Computed values

Crystal & Space group & Method & Result \\
\hline
tetragonal LaMgAl$_3$ & I-4m2, no. 119 & r2SCAN meta-GGA & La-5d N(E$_F$) per eV per La atom 0.68; La-4f N(E$_F$) per eV per La atom 0.14; Al-3p N(E$_F$) per eV per Al atom 0.22 \\
LaMgSi & I4/mmm & r2SCAN meta-GGA & La-5d N(E$_F$) per eV per La atom 0.77; La-4f N(E$_F$) per eV per La atom 0.046; Si-3p N(E$_F$) per eV per Si atom 0.25 \\
tetragonal Mg$_2$ZrCu & P4mm, no. 99 & r2SCAN meta-GGA & Zr-4d N(E$_F$) per eV per Zr atom 1.11; Cu-3d N(E$_F$) per eV per Cu atom 0.11 \\
tetragonal Nb$_4$NiP & P4/mcc, no. 124 & r2SCAN meta-GGA & Nb-4d N(E$_F$) per eV per Nb atom 0.82; Ni-3d N(E$_F$) per eV per Ni atom 0.49; P-3p N(E$_F$) per eV per P atom 0.077 \\
tetragonal VWRh$_6$ & P4/mmm, no. 123 & r2SCAN meta-GGA & V-3d N(E$_F$) per eV per V atom 0.77; W-5d N(E$_F$) per eV per W atom 0.37; Rh-4d N(E$_F$) per eV per Rh atom 0.54 \\
orthorhombic Ca$_3$Pd$_2$Bi$_3$ & Cmcm, no. 63 & r2SCAN+rVV10 & Ca-3d N(E$_F$) per eV per Ca atom 0.17; Pd-4d N(E$_F$) per eV per Pd atom 0.24; Bi-6s N(E$_F$) per eV per Bi atom 0.027; Bi-6p N(E$_F$) per eV per Bi atom 0.40 \\
hexagonal SrCu$_3$ & P6$_3$/mmc, no. 194 & r2SCAN meta-GGA & Sr-4d N(E$_F$) per eV per Sr atom 0.49; Cu-3d N(E$_F$) per eV per Cu atom 0.093 \\
Y6Ru5Ag & Immm & r2SCAN meta-GGA & Y-4d N(E$_F$) per eV per Y atom 0.40; Ru-4d N(E$_F$) per eV per Ru atom 0.48; Ag-4d N(E$_F$) per eV per Ag atom 0.046 \\
rhombohedral ScTaC$_2$ & R-3m, no. 166 & r2SCAN meta-GGA & Sc-3d N(E$_F$) per eV per Sc atom 0.084; Ta-5d N(E$_F$) per eV per Ta atom 0.10; C-2p N(E$_F$) per eV per C atom 0.14 \\
rhombohedral Ag$_3$Bi$_3$AlS$_8$ & R-3m, no. 166 & r2SCAN meta-GGA & Ag-4d N(E$_F$) per eV per Ag atom 0.23; Bi-6s N(E$_F$) per eV per Bi atom 0.14; Bi-6p N(E$_F$) per eV per Bi atom 0.044; Al-3p N(E$_F$) per eV per Al atom 0.006; S-3p N(E$_F$) per eV per S atom 0.38 \\
CaY2Ir9 & R-3m & r2SCAN meta-GGA & Ca-3d N(E$_F$) per eV per Ca atom 0.24; Y-4d N(E$_F$) per eV per Y atom 0.24; Ir-5d N(E$_F$) per eV per Ir atom 0.98 \\
orthorhombic LaCoGa$_2$ & Cmcm, no. 63 & r2SCAN meta-GGA & La-5d N(E$_F$) per eV per La atom 0.62; La-4f N(E$_F$) per eV per La atom 0.068; Co-3d N(E$_F$) per eV per Co atom 0.74; Ga-4s N(E$_F$) per eV per Ga atom 0.046; Ga-4p N(E$_F$) per eV per Ga atom 0.32 \\
rhombohedral ZrTi$_2$Ni$_9$ & R3m, no. 160 & r2SCAN meta-GGA & Zr-4d N(E$_F$) per eV per Zr atom 0.15; Ti-3d N(E$_F$) per eV per Ti atom 0.23; Ni-3d N(E$_F$) per eV per Ni atom 0.24 \\
orthorhombic WNi$_2$Rh & Pnma, no. 62 & r2SCAN meta-GGA & W-5d N(E$_F$) per eV per W atom 0.64; Ni-3d N(E$_F$) per eV per Ni atom 0.53; Rh-4d N(E$_F$) per eV per Rh atom 0.48 \\
tetragonal Li$_2$IrPdN & P4/mmm, no. 123 & r2SCAN meta-GGA & Ir-5d N(E$_F$) per eV per Ir atom 0.49; Pd-4d N(E$_F$) per eV per Pd atom 0.26; N-2p N(E$_F$) per eV per N atom 0.22 \\
tetragonal Mg$_2$Ir$_3$PtSn$_4$ & P-4m2, no. 115 & r2SCAN meta-GGA & Pt-5d N(E$_F$) per eV per Pt atom 0.20; Ir-5d N(E$_F$) per eV per Ir atom 0.54; Sn-5s N(E$_F$) per eV per Sn atom 0.054; Sn-5p N(E$_F$) per eV per Sn atom 0.38 \\
monoclinic Sr$_{10}$Ca & C2/m, no. 12 & r2SCAN meta-GGA & Sr-4d N(E$_F$) per eV per Sr atom 0.54; Ca-3d N(E$_F$) per eV per Ca atom 0.33 \\
tetragonal Ti$_3$PdIn$_4$ & P4/mmm, no. 123 & r2SCAN meta-GGA & Ti-3d N(E$_F$) per eV per Ti atom 1.06; Pd-4d N(E$_F$) per eV per Pd atom 0.20; In-5s N(E$_F$) per eV per In atom 0.013; In-5p N(E$_F$) per eV per In atom 0.19 \\
orthorhombic Nb$_{14}$RhSn & Cmmm, no. 65 & r2SCAN meta-GGA & Nb-4d N(E$_F$) per eV per Nb atom 0.84; Rh-4d N(E$_F$) per eV per Rh atom 0.74; Sn-5s N(E$_F$) per eV per Sn atom 0.052; Sn-5p N(E$_F$) per eV per Sn atom 0.34 \\
tetragonal Y$_3$Ag$_2$ & I4/mmm, no. 139 & r2SCAN meta-GGA & Y-4d N(E$_F$) per eV per Y atom 0.73; Ag-4d N(E$_F$) per eV per Ag atom 0.048 \\
tetragonal WNi$_6$Al & P4/mmm, no. 123 & r2SCAN meta-GGA & W-5d N(E$_F$) per eV per W atom 1.77; Ni-3d N(E$_F$) per eV per Ni atom 0.61; Al-3p N(E$_F$) per eV per Al atom 0.46 \\
tetragonal SrAg$_9$Zn$_2$ & I4$_1$/amd, no. 141 & r2SCAN meta-GGA & Sr-4d N(E$_F$) per eV per Sr atom 0.51; Ag-4d N(E$_F$) per eV per Ag atom 0.035; Zn-3d N(E$_F$) per eV per Zn atom 0.004 \\
rhombohedral ZrCuAl$_2$ & R-3m, no. 166 & r2SCAN meta-GGA & Zr-4d N(E$_F$) per eV per Zr atom 0.62; Cu-3d N(E$_F$) per eV per Cu atom 0.066; Al-3p N(E$_F$) per eV per Al atom 0.11 \\
monoclinic Sr$_2$GaSbAs & P2$_1$/m, no. 11 & r2SCAN+rVV10 & As-4p N(E$_F$) per eV per As atom 0.22 \\
monoclinic Ba$_2$Ga$_5$Sn$_3$ & C2/c, no. 15 & r2SCAN meta-GGA & Ba-5d N(E$_F$) per eV per Ba atom 0.24; Ga-4s N(E$_F$) per eV per Ga atom 0.068; Ga-4p N(E$_F$) per eV per Ga atom 0.21; Sn-5s N(E$_F$) per eV per Sn atom 0.050; Sn-5p N(E$_F$) per eV per Sn atom 0.22 \\
orthorhombic SrMg$_4$Cu & Pmma, no. 51 & r2SCAN meta-GGA & Sr-4d N(E$_F$) per eV per Sr atom 0.95; Cu-3d N(E$_F$) per eV per Cu atom 0.045 \\
rhombohedral Sr$_3$Zn$_7$Al$_2$ & R-3m, no. 166 & r2SCAN meta-GGA & Sr-4d N(E$_F$) per eV per Sr atom 0.63; Zn-3d N(E$_F$) per eV per Zn atom 0.010; Al-3p N(E$_F$) per eV per Al atom 0.44 \\
tetragonal Hf$_4$Ru$_{12}$C$_3$ & P4/mmm, no. 123 & r2SCAN meta-GGA & Hf-5d N(E$_F$) per eV per Hf atom 0.29; Ru-4d N(E$_F$) per eV per Ru atom 0.63; C-2p N(E$_F$) per eV per C atom 0.039 \\
LaAu3Zn & Pnma & r2SCAN meta-GGA & La-5d N(E$_F$) per eV per La atom 0.88; La-4f N(E$_F$) per eV per La atom 0.11; Au-5d N(E$_F$) per eV per Au atom 0.057; Zn-3d N(E$_F$) per eV per Zn atom 0.006 \\
hexagonal BiZr$_4$N$_2$S & P-6m2, no. 187 & r2SCAN meta-GGA & Bi-6s N(E$_F$) per eV per Bi atom 0.007; Bi-6p N(E$_F$) per eV per Bi atom 0.36; Zr-4d N(E$_F$) per eV per Zr atom 0.71; N-2p N(E$_F$) per eV per N atom 0.061; S-3p N(E$_F$) per eV per S atom 0.059 \\
Hf5Sb & C2/m & r2SCAN meta-GGA & Hf-5d N(E$_F$) per eV per Hf atom 0.76; Sb-5s N(E$_F$) per eV per Sb atom 0.014; Sb-5p N(E$_F$) per eV per Sb atom 0.15 \\
Ca2LaScS4 & P2/m & r2SCAN meta-GGA & Ca-3d N(E$_F$) per eV per Ca atom 0.26; La-5d N(E$_F$) per eV per La atom 0.83; La-4f N(E$_F$) per eV per La atom 0.15; Sc-3d N(E$_F$) per eV per Sc atom 1.48; S-3p N(E$_F$) per eV per S atom 0.058 \\